First-principles data

formula  system  functional  remark  initial-state ΔBE(Ga 1s) vs. the Ga mean in the defect-free film [eV]  initial-state Ga 1s core-level shift (CLS) from the same atom's binding energy in the pristine structure [eV]
low-density a-InGaZnO4 (ρ = 5.53 g/cm³)  Ga atom (bonded to 4 O; 3.12 Å from the defect) at interstitial H (charge +1; as a hydroxyl; nearest metals Ga at 2.4 Å, Ga at 2.6 Å, Zn at 2.6 Å, Zn at 2.9 Å and Ga at 3.0 Å)  r2SCAN meta-GGA  not checked against measurements; a learned potential made the glass; without the cell's charged background, about 0.2 eV higher per unit of positive charge; with the core hole its sign may differ  0.45  0.13